CeAl$_{31}$N$_{32}$ (P$\bar{4}$3m), neutral V$_{\mathrm{N}}$, N-rich regime; DFT (r2SCAN); energy of formation 4.54 eV